Computed values

| Compound | Symmetry | System | Method | Remark | E_form [eV] |
|---|---|---|---|---|---|
| HfSnO4 | P-421m | neutral Hf vacancy, 48-atom cell, from the pure elements | DFT (PBE) | doubtful: it includes the strain energy of another functional's geometry | 17.44 |